{"formula": "Li2HfO3", "sg": "C2/c, No. 15", "xc": "HSE06", "theoretical minimum direct band gap [eV]": 6.10}
{"formula": "ilmenite-type NaNbO3", "xc": "HSE06", "theoretical Eg [eV]": 5.7, "observed": "NaNbO3 (Pbcm): band gap 3.4 eV (approximate typical value)"}
{"formula": "KHf4Nb2N9", "sg": "C2", "xc": "revTPSS", "theoretical density [g/cm³]": 7.05}
{"formula": "La3NTe3", "sg": "Pnma, No. 62", "xc": "r²SCAN", "theoretical minimum direct band gap [eV]": 1.10}
{"formula": "Cs2GeSe3", "sg": "C2/m, No. 12", "xc": "r2SCAN+rVV10", "theoretical minimum direct band gap [eV]": 2.16}
{"formula": "Zn3BeTe4", "sg": "P-43m, No. 215", "case": "(210) face", "xc": "r2SCAN+rVV10", "surface energy γ [J/m^2]": 0.6}
{"formula": "YPd6Sn", "sg": "Fm-3m", "xc": "r²SCAN", "K0 [GPa]": 152}
{"formula": "TiNb2WO10", "sg": "P21/m, No. 11", "xc": "HSE06", "theoretical minimum direct band gap [eV]": 4.10}
{"formula": "Bi2Sn3Se6", "sg": "R-3m, No. 166", "xc": "r2SCAN+rVV10", "formation energy [eV/atom]": -0.4}
{"formula": "ZrTe3", "sg": "P-3m1, No. 164", "xc": "r2SCAN+rVV10", "formation energy [eV/atom]": -0.7}
{"formula": "ZrPt2Sn3", "sg": "P-4m2, No. 115", "xc": "r2SCAN+rVV10", "theoretical density [g/cm³]": 10.59, "energy relative to the most stable decomposition products [meV/atom]": 37, "atomization energy per atom [eV/atom]": 5.54, "N(EF) [per eV per atom]": 0.14}
{"formula": "TiWMnCo3Ge3", "sg": "Pmn21", "case": "(010) surface", "xc": "r²SCAN", "remark": "on (010), with the saddle 0.42 eV below the gas", "NH3 dissociation barrier starting from the gas-phase molecule at the r2SCAN level [eV]": 0.00}